Calculated properties

At the r2SCAN+rVV10 level, Th<sub>3</sub>Sc (No. 221) (remark: doubtful) shows a density of electronic states g(E) within roughly 0.4 eV on either side of the Fermi level of 1.442 states/eV per atom and a ΔE<sub>mix</sub> vs. Fm-3m Th and Fm-3m Sc of 49.88 meV atom⁻¹.
According to GGA-PBEsol, a neutral Pt interstitial in PtTe (No. 166) (cell size N<sub>atoms</sub> = 28) has a density of electronic states g(E) within roughly 0.4 eV on either side of the Fermi level of 0.463 states/eV per atom.
According to TPSS, a S-on-N substitution in gamma-germanium(IV) nitride (No. 227) (1 in every 16 substituted) (remark: doubtful: it includes the strain energy of another functional's geometry) has a ΔE<sub>sub</sub> of 2.12 eV.
According to LAK, an atomically thin sheet of W<sub>2</sub>Mo<sub>2</sub>S<sub>5</sub>Se<sub>3</sub> (remark: doubtful) has a VBM depth below vacuum of 5.49 eV.
At the rev-vdW-DF2 level, an atomically thin sheet of Sc<sub>2</sub>Se<sub>2</sub>Te (No. 160) (1 monolayer) (remark: doubtful) shows an electron affinity (EA) of 5.13 eV.
According to revPBE+D3(BJ), the antifluorite sodium telluride(110) surface (7.8 Å slab) has a VBM depth below vacuum of 4.45 eV.
According to HSE06@PBE, the zinc-blende indium(III) phosphide(110) surface (4.2 Å slab) has a calculated bandgap energy of 2.38 eV. When bulk InP (cubic (-43m), F-43m) is measured, the band gap is 1.35 eV.
At the PET-OMat-S+D3(BJ) (machine-learned potential) level, a neutral N antisite on the Al site in tetragonal indium gallium aluminum nitride (InGaAl2N4) (P-42m) (pure-element reservoirs, 32-atom supercell) shows a formation energy of 8.64 eV.
According to WC, the NiAs-type SnCu(10-10) surface (3.5 Å slab) (remark: doubtful: it includes the strain energy of another functional's geometry) has a surface energy per unit area of 1.00 J/m².
According to PET-OMAD-S (machine-learned potential), Ge substituting for Ga in zinc-blende GaN (F-43m) (1 in 16) has a ΔE<sub>sub</sub> of 0.59 eV.
According to optB88-vdW, the zinc tin antimonide(110) surface (No. 122) (6.7 Å slab) (remark: doubtful: it includes the strain energy of another functional's geometry) has a surface energy per unit area of 0.60 J/m².
At the PBE0@PBE level, the SrZnPF(100) surface (No. 129) (6.1 Å slab) shows a calculated minimum direct band gap of 2.341 eV.
At the GGA-PBEsol level, a (110) slab of NaBi (~12 Å thick ({100} of the parent cubic lattice), outermost Na replaced by Ag) (remark: doubtful) shows a density of electronic states g(E) within roughly 0.2 eV on either side of the Fermi level of 0.544 states/eV per atom.
At the PBE+D3(BJ) level, a sheet of InS (P63/mmc) (3 layers) shows a mean NN distance of 2.529 Å, a thickness between the outermost atoms of 21.34 Å and an average interlayer spacing of 8.084 Å.
According to GGA-PBE, the ordered Mg<sub>0.25</sub>Cd<sub>0.75</sub>(111) surface (No. 221) (10.3 Å slab) has a mean NN distance of 3.143 Å, a geometric slab thickness excluding atomic radii of 8.053 Å and a smallest interatomic separation of 3.139 Å.
According to HSE03, the (100) surface plane of argutite (germania) (6.6 Å slab) has a calculated bandgap energy of 3.76 eV. When bulk GeO2 (rutile, P42/mnm) is measured, the band gap is 4.68 eV.